DFT results

Within DFT (r2SCAN), silica (space group I4/m, No. 87) is found to have a bulk modulus K of 195 GPa. Measurements on SiO2 (amorphous) find a bulk modulus of 36.9 GPa.
Within DFT (r2SCAN), Ir3YLaSi (space group R-3m, No. 166) is found to have a bulk modulus K of 175 GPa.
Within r²SCAN+rVV10, PaCl4 (space group I41/amd) is found to have a bulk modulus K of 41 GPa.
divanadium nitride (space group Pnma, No. 62) was studied in DFT (r2SCAN), where its bulk modulus K equals 267 GPa.
Within DFT (r2SCAN), Cu2ZrSi2 (space group I4/mmm, No. 139) is found to have a bulk modulus K of 155 GPa.
Within DFT (r2SCAN), RbICl2 (space group R-3m) is found to have a bulk modulus K of 12 GPa.
Zr3MgTe6 (space group R-3, No. 148) was studied in DFT (r2SCAN), where its bulk modulus K equals 40 GPa.
Within DFT (r2SCAN), nickel chromate (space group Cmcm, No. 63) is found to have a bulk modulus K of 88 GPa.
Within DFT (r2SCAN), InPt4Sc2Lu (space group R3m, No. 160) is found to have a bulk modulus K of 139 GPa.
Ir2Ni2ReW (space group P2_1/m, No. 11) was studied in DFT (r2SCAN), where its bulk modulus K equals 325 GPa.
L10 IrTa was studied in DFT (r2SCAN), where its bulk modulus K equals 297 GPa.
Within r²SCAN+rVV10, SbO2F (space group C2/m, No. 12) is found to have a bulk modulus K of 75 GPa.
Within DFT (r2SCAN), AlZn2 (space group P-3m1, No. 164) is found to have a bulk modulus K of 89 GPa.
FeNb (space group Pm-3m, No. 221) was studied in DFT (r2SCAN), where its bulk modulus K equals 171 GPa.
Within DFT (r2SCAN), NaO2 (space group Pnnm) is found to have a bulk modulus K of 36 GPa.
Mg3EuSiN4 (space group I4_1/a, No. 88) was studied in DFT (r2SCAN), where its bulk modulus K equals 130 GPa.
Ir5Pt4Pb (space group P4/mmm) was studied in DFT (PBE), where its bulk modulus K equals 233 GPa.
ZrMg2C2 (space group P-3m1, No. 164) was studied in DFT (r2SCAN), where its bulk modulus K equals 126 GPa.
Li3Eu3Pb2Bi (space group P-6m2) was studied in DFT (r2SCAN), where its bulk modulus K equals 32 GPa.
PtMg3 (space group P6_3/mmc, No. 194) was studied in DFT (r2SCAN), where its bulk modulus K equals 77 GPa.
Within DFT (r2SCAN), OsRe3N (space group P-3m1, No. 164) is found to have a bulk modulus K of 410 GPa.
Within r²SCAN+rVV10, tetragonal potassium azide (space group I4/mcm, No. 140) is found to have a bulk modulus K of 27 GPa. When KN3 (I4/mcm) is measured, the bulk modulus is 18.6 GPa.
Within DFT (r2SCAN), GdHSe (space group P-6m2, No. 187) is found to have a bulk modulus K of 85 GPa.
Within DFT (r2SCAN), lanthanum metaborate (space group P6_3, No. 173) is found to have a bulk modulus K of 144 GPa.